{"formula": "first-order saddle point on the gas-phase ligand-exchange pathway from VCl4 + SiH2Cl2 to VHCl3 + SiHCl3", "case": "on the S = 1/2 spin surface", "xc": "ωB97X-D3(BJ)", "incipient Si–Cl bond distance [Å]": 2.31, "Mayer bond order (MBO) of the Si–Cl bond being formed": 0.64}
{"formula": "gas-phase oxidative addition of SiH2Cl2 to Co(CH2CHCH2)(CO)2 to form Co(CH2CHCH2)(SiH2Cl)Cl(CO)2", "xc": "ωB97X-D3(BJ)", "remark": "a species has a lower, rearranged form; the path may end in a higher isomer of the product", "Si–Cl distance in the product (broken bond) [Å]": 4.53, "Mayer bond order between the formerly bonded Si and Cl atoms in the product": 0.03, "product Mayer bond order for the newly created Co–Si bond": 0.85, "product Mayer bond order for the newly created Co–Cl bond": 0.89}
{"formula": "prereaction complex for the ligand exchange IrCl3(g) + SiH3N(CH3)2(g) → Ir(N(CH3)2)Cl2(g) + SiH3Cl(g)", "case": "total spin 1", "xc": "ωB97X-D3(BJ)", "Si-Cl bond distance (bond that forms during the reaction) [Å]": 3.32, "Mayer bond order (MBO) of the Si–Cl bond created during the reaction": 0.05}
{"formula": "gas-phase oxidative addition of SiH2Cl2 to CuCl to form Cu(SiH2Cl)Cl2", "xc": "ωB97X-D3(BJ)", "remark": "a species has a lower, rearranged form; an atom bridges the metal and another atom in the product; the path may end in a higher isomer of the product; a species is a high-lying triplet, not what would really form", "Si–Cl distance in the product (broken bond) [Å]": 4.32, "Mayer bond order between the formerly bonded Si and Cl atoms in the product": 0.00, "product Mayer bond order for the newly created Cu–Si bond": 0.30}